First-principles data

Mg4Pt2PdAu [R-3m], Ga_Pt, 1 in 8; GGA-PBEsol; electronic DOS in a window of about ±0.4 eV centered on the Fermi energy 0.330 states/eV per atom
Hf2GaN [R-3m], Ta_Hf, 1 in 14; HSE06 hybrid DFT; electronic DOS in a window of about ±0.4 eV centered on the Fermi energy 0.289 states/eV per atom